First-principles data

## Co3Cu4 in R-3m
WC results
density of states within about 0.4 eV of the Fermi level: 0.903 states/eV per atom
spin polarisation near the Fermi level: -60.86 %
largest spin moment on one atom: 1.590 μB

## Cr9Mo3W in R3m
PET-OMat-S (machine-learned potential) results
shear modulus (Hill average): 64.21 GPa
Young's modulus (Hill average): 176.3 GPa
highest zone-centre vibration of the computed cell: 384.3 cm⁻¹
energy of mixing from W4Cr9 and Mo4Cr9 in the R-3m structure: 1.030 meV/atom
Poisson's ratio (Hill average): 0.373
longitudinal speed of sound in a polycrystal: 5.867 km/s

## Be2HgZnSeTe3 in Pmm2
DFT (PBEsol) results
density: 6.197 g/cm³
mean distance to the nearest neighbour: 2.431 Å
lattice constant a: 4.119 Å
lattice constant b: 8.178 Å
lattice constant c: 5.933 Å
mean distance from Hg to its 4 nearest neighbours: 2.713 Å

## CoPdPt2(1 1 0) surface in P4/mmm, t_film = 3.8 Å
DFT (PBEsol) results
net magnetic moment: 0.76 μB per atom